CH3CH2OH adsorbed on Ir(111) precovered with 2.5 Me-amd per nm², 1.61 nm² cell, Me-amd: N,N'-dimethylacetamidinate / RPBE//rev-vdW-DF2 (remark: the same calculation in rev-vdW-DF2 missed its lab check on clean surfaces) / adsorption energy (negative if bound) 0.09 eV
O₂ on PF₃/Rh(111) at a precoverage of 3.0 PF₃/nm², simulation cell of 1.01 nm² in the surface plane / RPBE//rev-vdW-DF2 (remark: the same calculation in rev-vdW-DF2 missed its lab check on clean surfaces) / adsorption energy (negative if bound) -0.83 eV
MoF₅ on Mo(110) with 14.3 preadsorbed Al atoms per nm², simulation cell of 1.12 nm² in the surface plane / r2SCAN+rVV10//rev-vdW-DF2 (remark: the same calculation in rev-vdW-DF2 missed its lab check on clean surfaces; an adsorbed state may be short-lived; it may split as it lands) / adsorption energy (negative if bound) -4.24 eV / change in adsorption energy from the clean surface (positive if weaker) 0.28 eV
atomic fluorine adsorbed on the Si-terminated (101̄2) surface of TaSi₂ with 2.6 preadsorbed SiCl per nm², simulation cell of 1.53 nm² in the surface plane / rev-vdW-DF2 (remark: this method missed its lab check on clean surfaces) / adsorption energy (negative if bound) -5.14 eV / change in adsorption energy from the clean surface (positive if weaker) -0.04 eV
Pt(CH2CHCH2)2 adsorbed on Si-terminated PtSi(011) (axes b < a < c) precovered with 3.8 CH3 per nm², simulation cell of 1.58 nm² in the surface plane / rev-vdW-DF2 (remark: this method missed its lab check on clean surfaces; the layer rearranges into a higher form than its reference, and a lower one may exist) / adsorption energy (negative if bound) -2.30 eV / change in adsorption energy from the clean surface (positive if weaker) 1.58 eV
CH3 adsorbed on Ru(10-15) precovered with 1.2 chd per nm², 1.69 nm² cell, chd: 1,3-cyclohexadiene / rev-vdW-DF2 (remark: this method missed its lab check on clean surfaces) / adsorption energy (negative if bound) -2.46 eV
H₂O₂ adsorbed at the bare (101̄0) facet of GaN, molecular adsorption, coverage 1.01 nm⁻² / HSE06-D3//r2SCAN+rVV10 (remark: not checked against measurements; at best metastable, as a reacted form is lower in r2SCAN+rVV10) / adsorption energy (negative if bound) -1.33 eV
Al(N(CH3)2)3 adsorbed on Al-terminated θ-CuAl2(001) precovered with 2.2 acac per nm², 1.83 nm² cell, acac: acetylacetonate / r2SCAN+rVV10//rev-vdW-DF2 (remark: the same calculation in rev-vdW-DF2 missed its lab check on clean surfaces; the surface itself rearranges; the layer rearranges into a higher form than its reference, and a lower one may exist; the layer has a lower arrangement that the search missed) / adsorption energy (negative if bound) -1.63 eV / change in adsorption energy from the clean surface (positive if weaker) 1.29 eV